Computed values

| formula | symmetry | case | method | remark | DOS(E_F) normalised by the number of atoms in the conductor [states/(eV atom)] |
|---|---|---|---|---|---|
| CoSi | P2_13, cubic | self-supporting film (orientation (100), thickness 0.66 nm), thickness 12 atomic layers, each face terminated by Co and Si and cut 0.87 Å above the subsurface Co/Si layer, ordered Cl adatoms on the top face only, areal density 5.2 nm⁻² | PBEsol on rescaled r2SCAN geometries | a lower magnetic state may have been missed; functionals differ widely on its moments | 0.889 |